Simulation summary

Compound	Space group	Case	experiment	Functional	Computed width of the largest electronic gap close to EF [eV]	Computed energy gap between occupied and unoccupied states [eV]	net spin magnetic moment per cell [Bohr magnetons]	Largest atomic spin magnetic moment [Bohr magnetons]
triclinic SiO2	P1, No. 1	Nb_Si center (site 2 of 4), 1-in-16 replacement	undoped SiO2 (amorphous, fused silica): band gap 8.9 eV	r2SCANh	4.003	2.407	1	0.465